{"compound": "WPdNi2Ge2", "space_group": "P4mm", "system": "shear strain of +2.25% between the [110] and [001] directions", "method": "hybrid DFT (HSE06)", "density of electronic states g(E) within roughly 0.2 eV on either side of the Fermi level [states/eV per atom]": 0.444, "strain energy [meV per atom]": 1.298, "shearing stress [GPa]": 1.382}
{"compound": "PtAu5", "space_group": "P-62m", "method": "DFT (r2SCAN)", "density of electronic states g(E) within roughly 0.2 eV on either side of the Fermi level [states/eV per atom]": 0.312}
{"compound": "SnS", "space_group": "P6_3/mmc", "method": "mBEEF", "density of electronic states g(E) within roughly 0.2 eV on either side of the Fermi level [states/eV per atom]": 0.096, "ΔE (vs. Imm2 phase) [meV per atom]": 120.8}
{"compound": "La5PSb4", "space_group": "I4/mmm", "system": "+3.6% biaxial strain in the (001) plane", "method": "rSCAN", "density of electronic states g(E) within roughly 0.2 eV on either side of the Fermi level [states/eV per atom]": 0.065}
{"compound": "RhCo3C", "space_group": "Pm-3m", "method": "hybrid DFT (HSE06)", "density of electronic states g(E) within roughly 0.2 eV on either side of the Fermi level [states/eV per atom]": 0.267, "spin polarization around the Fermi energy [%]": -36.06, "maximum atom-resolved spin moment [μ_B]": 2.018}
{"compound": "VPd3", "space_group": "Pm-3m", "system": "ε_[001] = +3%, uniaxial", "method": "BEEF-vdW", "density of electronic states g(E) within roughly 0.2 eV on either side of the Fermi level [states/eV per atom]": 1.285, "spin polarization around the Fermi energy [%]": 82.30, "maximum atom-resolved spin moment [μ_B]": 1.544, "strain energy [meV per atom]": 5.663, "uniaxial tensile stress (negative in compression) [GPa]": 3.995}
{"compound": "ScRhGe", "space_group": "P-62m", "system": "ε_[11-20] = -1.6%, uniaxial", "method": "HISS", "density of electronic states g(E) within roughly 0.2 eV on either side of the Fermi level [states/eV per atom]": 0.219, "strain energy [meV per atom]": 3.118, "uniaxial tensile stress (negative in compression) [GPa]": -3.983}
{"compound": "In3Ga2N4As", "space_group": "I-4m2", "method": "DFT-PBEsol", "density of electronic states g(E) within roughly 0.2 eV on either side of the Fermi level [states/eV per atom]": 0.153}